Simulation summary

With PBEsol, we obtain for Bi2GaS4I (space group C2/m) a theoretical lowest direct band-gap energy E_dir of 1.365 eV. With r2SCAN, we obtain for InGaZnO4 (space group R3m) (-1.5% isotropic strain within the (11-20) plane) a CBM effective mass of 0.23 mₑ. As measured, unstrained InGaZnO4 (amorphous) has an electron mass of 0.34 m_e. With HSE06, we obtain for InAl3As3Bi (space group Amm2) a V/N of 26.3 A^3/atom. With HSE06+D3, we obtain for C7H6FN3O4S2 (space group P1) (-1.2% isotropic strain within the (001) plane) a theoretical lowest direct band-gap energy E_dir of 4.721 eV. With HSE06, we obtain for Ta2Pd3Au4 (space group C2/m) a theoretical band gap of 0.00 eV. With PBEsol+D3(BJ), we obtain for C4H6N6S3 (space group C2/c) (remark: doubtful) a CBM effective mass of 4.96 mₑ. With rVV10, we obtain for SbI3 (space group C2/m) a bulk elastic modulus of 15 GPa. With HSE06+D3(BJ), we obtain for β-O (space group R-3m) a largest local spin magnetic moment μ_spin of 0.828 Bohr magnetons. With r2SCAN+D3(BJ), we obtain for ZrTaS2Te2 (space group P3m1) a V/N of 24.7 A^3/atom. Calculations on TiO2-II (space group Pbcn) with vdW-DF-C09 yield a ΔHf of -3.40 eV/atom. Experimentally, TiO2 (phase not stated) has a formation enthalpy of -939.7 kJ/mol, or -3.246 eV/atom (298.15 K). With r2SCAN+rVV10+SOC, we obtain for Nb6FeBi2 (space group P-62m) (-4.5% isotropic strain within the (11-20) plane) a density of states within about 0.2 eV of the Fermi energy of 0.747 states/eV per atom. Calculations on MgLaScO4 (space group Aem2) with r2SCAN (remark: doubtful) yield a harmonic average of the effective mass of holes over crystal directions of 2.157 mₑ. With WC, we obtain for ZrPdSi (space group P-62m) (remark: doubtful: it includes the strain energy of another functional's geometry) a ΔHf of -1.02 eV/atom. With r2SCAN, we obtain for Ba2PVN4 (space group P4mm) a V/N of 15.1 A^3/atom. Calculations on Ta3PdAu2Zn6 (space group Cmmm) with PET-OMat-S (machine-learned potential) (remark: without LO-TO splitting) yield a highest phonon wavenumber at q = 0 (without LO–TO splitting) of 194 1/cm. Calculations on Fe3CoPtNi7 (space group Pmm2) with PET-OMat-S (machine-learned potential) yield a ΔHf of -0.10 eV/atom.